Simulation summary

With r2SCAN+U, we obtain for K2CoWO10P2 (P4_12_12) a bulk modulus K of 77 GPa.

Calculations on Co2Ti3SbP6O24 (P1) with r2SCAN+U yield a bulk modulus K of 111 GPa.

Calculations on intermetallic Rh6IrZn (P4/mmm) with r2SCAN yield a bulk modulus K of 264 GPa.

Calculations on La2SF4 (P4_2/mnm) with r2SCAN yield a bulk modulus K of 101 GPa.

Calculations on the molybdenum oxide Mo2O5 (Pmmn) with r2SCAN+U+rVV10 yield a bulk modulus K of 124 GPa.

With r2SCAN, we obtain for Ba6In2O (Fm-3m) a bulk modulus K of 21 GPa.

With r2SCAN+rVV10, we obtain for the barium strontium arsenide Ba2SrAs (R3m) a bulk modulus K of 13 GPa.

With r2SCAN, we obtain for Pt2Tl2O7 pyrochlore a bulk modulus K of 199 GPa.

With r2SCAN, we obtain for the yttrium magnesium palladium silicide Y3Mg3PdSi2 (P-62m) a bulk modulus K of 77 GPa.

Calculations on the titanium oxide TiO2 (Pnma) with r2SCAN yield a bulk modulus K of 26 GPa. Experimentally, TiO2 (rutile, P42/mnm) has a bulk modulus of 217.1 GPa (adiabatic).

With r2SCAN+rVV10, we obtain for intermetallic La2YScBi4 (P2/m) a bulk modulus K of 57 GPa.

With r2SCAN, we obtain for intermetallic Ti8RhCu3 (P4/mmm) a bulk modulus K of 142 GPa.

With r2SCAN, we obtain for the scandium zirconium nitride ScZr3N (Pm-3m) a bulk modulus K of 128 GPa.

With r2SCAN, we obtain for ZnLiPO4 (R3) a bulk modulus K of 87 GPa.

With r2SCAN, we obtain for SrCuZnSi2 (I-4m2) a bulk modulus K of 82 GPa.

Calculations on intermetallic MnPd4Al3 (R-3m) with r2SCAN yield a bulk modulus K of 161 GPa.